transition-state theory with Eckart tunneling on PW6B95-D3(BJ)//ωB97X-D3(BJ) predicts that the bimolecular gas-phase exchange Ti(CH3)Cl3 + SiCl4 → TiCl4 + SiCl3CH3 (remark: not checked against measurements) has a log10 of the rate constant in cm³ molecule⁻¹ s⁻¹ (100 °C, high-pressure limit) of -34.1, a log10 of the rate constant in cm³ molecule⁻¹ s⁻¹ (200 °C, high-pressure limit) of -30.3, a log10 of the rate constant in cm³ molecule⁻¹ s⁻¹ (300 °C, high-pressure limit) of -27.8 and a log10 of the rate constant in cm³ molecule⁻¹ s⁻¹ (400 °C, high-pressure limit) of -26.0. harmonic transition-state theory on RPBE//rev-vdW-DF2 gives the dissociation of adsorbed Si3H8 into adsorbed SiH3SiH2SiH2 and adsorbed H on the Si-terminated (011) surface of IrSi (b < a < c setting) precovered with 5.1 F per nm² (lateral cell area: 1.57 nm²) a log10 of the backward rate constant in s⁻¹ (300 °C, per site at unit coverages) of -0.5. HSE06 on r2SCAN geometries gives an In atom (bonded to 5 O; 3.72 Å from the defect) at an O vacancy (charge 0; the missing O was bonded to 1 In and 2 Ga; nearest metals Ga at 1.5 Å, In at 1.9 Å, Ga at 2.2 Å, Ga at 3.4 Å and Ga at 3.5 Å) in amorphous oxide with a metal composition of In:Ga:Zn = 3:2:1 (remark: such values missed their lab check, which had only other elements; a learned potential made the glass) a quadrupole coupling C_Q of ¹¹⁵In of 249 MHz. PBEsol on r2SCAN geometries predicts that Re solute in tungsten hemicarbide (W2C) (P-31m) (rich limits from the elemental reference phases or the onset of spontaneous vacancy formation, neglecting secondary compound phases) (remark: not checked against measurements) has an equilibrium activation energy of diffusion as an interstitial, from its most stable site (W-rich) of 6.29 eV and an equilibrium activation energy of diffusion as an interstitial, from its most stable site (C-rich) of 6.39 eV. LAK ΔSCF on r2SCAN geometries predicts that a Ga atom (neighbours O at 1.84, 1.85 and 1.86 Å; H at 1.56 Å; nearest metal Ga at 3.13 Å; 1.56 Å from the defect) at an O vacancy holding two H (charge 0; as two H on metals; the missing O was bonded to 1 In and 2 Ga; nearest metals Ga at 2.0 Å, In at 2.1 Å, Ga at 2.5 Å, In at 3.0 Å and Ga at 3.4 Å) in amorphous oxide with a metal composition of In:Ga:Zn = 2:3:1 (remark: not checked against measurements; a learned potential made the glass) has a core-level Ga 2p binding-energy shift (relative to its element's mean in the defect-free film) of -0.42 eV. ωB97M-V/C-PCM//B3LYP-D4 gives Si–H bond cleavage in the silicon cluster model Si(SiH3)3-H by HF2⁻ in aqueous solution (explicit solvation by 6 further H2O, 1 mol dm⁻³ etchant, by an associative mechanism) (remark: this method missed its lab check; the change with temperature is unreliable) a log10 of the Eyring rate per bond in s⁻¹ (80 °C, 1 mol/L of etchant) of -5.6. r2SCAN-D4/SMD//B3LYP-D4 gives the cleavage of the Ge-H bond of Ge(SiH3)3-H (a cluster model of SiGe) by HF with H3O⁺ in aqueous solution (extra explicit H2O: 3, etchant: 1 mol/L, preassociated, pathway: direct, no adduct) (remark: this method missed its lab check; ωB97M-V's barriers for Ge and SiGe are far above those from measured etch rates) a Gibbs energy barrier at 25 °C (largest rise from the reactants or any minimum reached first) of 130.8 kJ/mol and a log10 of the Eyring rate per bond in s⁻¹ (25 °C, 1 mol/L of preassociated etchant) of -10.1. rev-vdW-DF2 gives the band of the Ga-O stretch of OH bonded to Ga (the lower in wavenumber of 2 such; one mode per cell) at the reacting site after the step O-H* + AlMe3 → O-AlMe2* + CH4 on amorphous InGaZnO4 surface with 6.9 OH groups per nm² (A_cell = 1.2 nm²) (remark: not checked against measurements; one small patch, and a learned potential made the glass; the product may have lower forms) an infrared intensity (per cell, field normal to the surface) of 6.2 km/mol. PBEsol on rescaled r2SCAN geometries gives interstitial Br in RhSi (Pnma) (Br takes a site of Si and pushes that atom out, under 1 bar each of HBr and H2, if no compound forms) (remark: not checked against measurements; the lowest interstitial has a host atom off its site, which may take a high barrier to reach; the small cell strains the interstitial, raising its energy) a log10 of the solubility in Br atoms per host atom (100 °C) of -89.0, a log10 of the solubility in Br atoms per host atom (400 °C) of -51.6 and a log10 of the solubility in Br atoms per host atom (800 °C) of -34.1. a mean-field microkinetic model on r2SCAN+rVV10//rev-vdW-DF2 (worse than guessing on published processes) predicts that the thermal Co(iPr-amd)2/H2O ALD process for Co on Co(0001) (doses: 10 Pa for 2 s then 100 Pa for 10 s, with 5 s purges, iPr-amd: N,N'-diisopropylacetamidinate) (remark: this model missed its lab check; the precursor already loosens a ligand as it lands; the model has no sink for the precursor's carbon, so any that stays limits growth; the precursor may be bound too weakly, as this method favours another spin; saturation is unsure, as dense layers rebuild the surface; self-limited growth) has a net Co growth per cycle (400 °C) of 0.98 atoms/nm². HSE06 predicts that Mo on In's site next to interstitial F in bixbyite In2O3 (Ia-3) (in its lowest form at each charge) (remark: the supercell may bias an open shell's anisotropy; not checked against measurements) has a change in formation energy at a hydrostatic volume change of -1.5% (charge +1, Fermi level at the valence band top) of 21 meV, a change in formation energy at a hydrostatic volume change of +1.5% (charge +1, Fermi level at the valence band top) of -18 meV, a change in formation energy at -2% biaxial strain in the (001) plane in the most favourable orientation (charge +1, Fermi level at the valence band top) of 45 meV, a change in formation energy at +2% biaxial strain in the (001) plane in the most favourable orientation (charge +1, Fermi level at the valence band top) of -28 meV, a change in formation energy at -1% strain under uniaxial stress along [110] in the most favourable orientation (charge +1, Fermi level at the valence band top) of -15 meV and a change in formation energy at +1% strain under uniaxial stress along [110] in the most favourable orientation (charge +1, Fermi level at the valence band top) of -41 meV. LAK on r2SCAN geometries predicts that an In atom (bonded to 6 O at 2.12 to 2.37 Å) in amorphous In-Zn-O with In:Zn = 2:1 (quenched sample no. 4, free of defects) (remark: such values missed their lab check, which had only other elements; a learned potential made the glass) has a quadrupole coupling C_Q of ¹¹⁵In of 227 MHz.